First-principles data

| Crystal | Symmetry | lab value | Theory | Electronic permittivity |
|---|---|---|---|---|
| YAG (Y3Al5O12) | - | electronic permittivity 3.5 (garnet) | r²SCAN+D3 | 3.40 |
| LiMgVO4 | Cmcm | - | r2SCAN meta-GGA | 3.41 |
| yttrium gallium garnet (Y3Ga5O12) | - | electronic permittivity 3.72 (garnet) | DFT-LDA | 4.15 |
| Li2GeO3 | Cmc21 | - | B3LYP | 2.76 |